DFT results

We ran DFT-r2SCAN on orthorhombic Sn4RhNiLa2 (Amm2) and found that its nearest neighbours (Ni–Sn) is 2.47 Å, its nearest neighbours (Rh–Sn) is 2.56 Å and its nearest neighbours (La–Sn) is 3.38 Å.
When monoclinic PdAgTlBr5 (C2/c) is calculated with r²SCAN+rVV10, the formation energy is -0.49 eV/atom.
We ran DFT-r2SCAN on monoclinic Sc6SbAs5 (C2/m) and found that its states at Fermi level with spin-orbit coupling is 0.12 per eV per atom.
We ran DFT-r2SCAN on monoclinic Pd2Ca3P4 (C2/m) and found that its elastic constant (C46) is -12.0 GPa.
We ran DFT-r2SCAN on rhombohedral Al7Ag (R-3m) and found that its resistivity times mean free path along worst axis is 9.48 ×10⁻¹⁶ Ω m².
We ran r²SCAN+rVV10 shifted to the HSE06 gap on monoclinic C5H5AgN2O2 (P2_1/c) and found that its refractive index at long wavelengths is 1.78, its electronic permittivity is 3.18, its refractive index at 589 nm is 1.81, its birefringence at long wavelengths is 0.204, its birefringence at 589 nm is 0.216 and its Abbe number is 37.
We ran DFT-r2SCAN on monoclinic Nb4CS5 (C2/m) and found that its colour CIELAB (L*) is 75, its colour CIELAB (a*) is -1, its colour CIELAB (b*) is 5 and its colour CIELAB (C*) is 5.
We ran r²SCAN+rVV10 on rhombohedral P4N3Cl11 (R3) and found that its electron density of states mass is 3.0 m_e, its effective density of conduction states at 300 K is 1.3e+20 per cm³, its distance to the next conduction band is 0.13 eV, its hole mass is 18 m_e, its hole density of states mass is 16 m_e and its effective density of valence states at 300 K is 1.6e+21 per cm³.
We ran DFT-r2SCAN on Sr4Al3Sn (Pmm2) and found that its volume is 34.0 Å³/atom.
We ran DFT-HSE06 on monoclinic C13H13NOS (P2_1) and found that its calculated least direct gap is 3.94 eV and its calculated band gap with spin-orbit coupling is 3.89 eV.
We ran DFT-r2SCAN on orthorhombic Mg14CaSi (Amm2) and found that its states at the Fermi level is 0.42 per eV per atom.
We ran DFT-r2SCAN on tetragonal Al4InPt3Y2 (P-4m2) and found that its field gradient Vzz (Y) is 5.67 ×10²¹ V/m², its field gradient's asymmetry (Y) is 0.08, its field gradient Vzz (In) is -6.65 ×10²¹ V/m², its field gradient's asymmetry (In) is 0.00, its quadrupole coupling size (In) is 124 MHz and its highest NQR line (In) is 20.7 MHz.
When Ta2W (I4/mmm) is calculated with DFT-r2SCAN, the permittivity at 633 nm (ε1) is 1.5 and the permittivity at 633 nm (ε2) is 19.
When trigonal V8Nb3Zr (P3m1) is calculated with DFT-r2SCAN, the reflectance (450 nm) is 61 %, the reflectance (550 nm) is 65 %, the reflectance (633 nm) is 64 % and the reflectance (650 nm) is 64 %.
We ran DFT-r2SCAN on orthorhombic GaPtScY (Amm2) and found that its absorption of a small sphere in water (400 to 700 nm) is 22 μm²/μm³ and its absorption of a small sphere in water (700 to 1350 nm) is 5.4 μm²/μm³.
We ran DFT-r2SCAN on hexagonal Gd3Se4O12F (P6_3mc) and found that its electron density of states mass is 5.9 m_e, its effective density of conduction states at 300 K is 3.6e+20 per cm³, its distance to the next conduction band of its spin is 0.00 eV, its distance to the conduction bottom of the other spin is 0.14 eV, its hole mass is 3.0 m_e and its hole density of states mass is 1.9 m_e.
When Ca2TiRh5B2 (P4/mbm) is calculated with DFT-r2SCAN, the wavelength (dip in reflectance) is 660 nm and the reflectance (dip in reflectance) is 46 %.
When orthorhombic Pd4Ca2Sb3 (Cmce) is calculated with DFT-r2SCAN, the field gradient Vzz (Ca) is 1.31 ×10²¹ V/m², the field gradient's asymmetry (Ca) is 0.64, the quadrupole coupling size (Ca) is 1.29 MHz and the highest NQR line (Ca) is 0.264 MHz.
When tetragonal Rh3NiCa2Si4 (P-4m2) is calculated with DFT-r2SCAN, the calculated band gap is 0.00 eV.
We ran DFT-r2SCAN on K2NiF4-type MgK2F4 and found that its electrons per atom (filled shells, K 3p) is 6.0, its band centre from the valence band top (filled shells, K 3p) is -9.52 eV, its electrons per atom (filled shells, F 2p) is 5.8 and its band centre from the valence band top (filled shells, F 2p) is -0.96 eV.
When monoclinic Y6Ge2SbSe3 (C2/m) is calculated with r²SCAN+rVV10, the unscreened plasma energy of free electrons is 3.17 eV, the least unscreened plasma energy over polarisations is 3.00 eV, the lowest plasmon is 0.81 eV, the width of clear window above plasmon is 0.00 eV, the sunlight absorbed by an opaque piece is 63 % and the daylight through a 10 nm film is 43 %.
When monoclinic GaCuTeS (Cc) is calculated with DFT-r2SCAN, the elastic constant (C46) is -0.6 GPa.
When tetragonal PtTa4Si (P4/mcc) is calculated with DFT-r2SCAN, the mean Bader basin volume (Ta) is 16.1 Å³, the mean Bader basin volume (Pt) is 19.7 Å³ and the mean Bader basin volume (Si) is 16.6 Å³.
We ran DFT-r2SCAN on monoclinic Au3AgLa6 (P2_1/m) and found that its field gradient Vzz (Ag) is 7.27 ×10²¹ V/m² and its field gradient's asymmetry (Ag) is 0.57.